r²SCAN run on oxygen vacancy in low-density amorphous InGaZnO4 (5.24 g/cm³), 168-atom sample no. 5 (remark: a learned potential made the glass; not checked against measurements; corrected for the glass's own relaxation) finished: effective long-range hopping barrier with the deepest site as energy zero, charge +2 = 2.04 eV